Computed values

atom of sulfur in place of silicon at the coincidence boundary between Si-terminated (111) CoSi2 and N-terminated (0001) TaN of the WC structure type, substituting for Si 2.0 Å from the interface plane, one solute atom per 0.86 nm², matched at 7:12 surface cells, rotated by 10.9°, TaN strained by -2.2% and -2.2% | r2SCAN meta-GGA (remark: not checked against measurements; an idealized interface, with no sites tried inside the TaN; a lower structure may exist; the clean interface may be only metastable) | energy change on moving the solute from a substitutional site in bulk CoSi2 to the segregation site: -0.64 eV
Cl incorporated on the Si sublattice where Si-terminated CoSi2(111) meets β-Si3N4(0001) in a coincidence lattice, one solute atom per 0.49 nm², matched at 4:1 surface cells, rotated by 0°, Si3N4 strained by -1.2% and -1.2% | RPBE (remark: not checked against measurements; an idealized interface, with no sites tried inside the Si3N4) | minimum segregation energy over all sites, relative to a substitutional site in bulk CoSi2 (negative if bound): -0.47 eV
Al substituting for Co at the symmetric Σ3 [1-10] tilt grain boundary with (112) boundary plane in fluorite CoSi2, substituting for Co 1.2 Å from the boundary plane, one solute atom per 1.04 nm² | r2SCAN meta-GGA (remark: not checked against measurements) | energy change on moving the solute from a substitutional site in bulk CoSi2 to the segregation site: -0.46 eV
Cl substituting for Si at the coincidence interface of Si-terminated CoSi2(111) with N-terminated wurtzite AlN(000-1), one solute atom per 1.10 nm², matched at 9:13 surface cells, rotated by 13.9°, AlN strained by 0.7% and 0.7% | RPBE (remark: not checked against measurements; an idealized interface, with no sites tried inside the AlN) | minimum segregation energy over all sites, relative to a substitutional site in bulk CoSi2 (negative if bound): -1.79 eV